Formula  Symmetry  Theory  Result
KCd2Zn2P3  R-3m  DFT (r2SCAN)  hull distance 0.0 meV atom⁻¹; E_coh 2.38 eV/atom; crystal density 4.51 g/cc
Cs2Cu5Se4  Cmcm  DFT (r2SCAN)  ΔHf -0.59 eV/atom